Calculated properties

compound; space group; theory; formation energy [eV per atom]
RhRu₃Hf₄; I4/mmm; DFT-r2SCAN; -0.9
Cr₂NbV₃P₆O₂₄; P1; r2SCAN+U; -2.5
Au₂Co₂Y₅; P-1; DFT-r2SCAN; -0.4
Rb4U3PuS12; Im-3m; r2SCAN+rVV10; -1.6
WBiY₂O₈; Cmmm; DFT-r2SCAN; -2.6
TlRbGeSe₂S; C2/m; r2SCAN+rVV10; -0.8
CuYLaSi₃; Fmmm; DFT-r2SCAN; -0.8
KFe₂HSe₄O₁₂; P2; r2SCAN+U; -1.3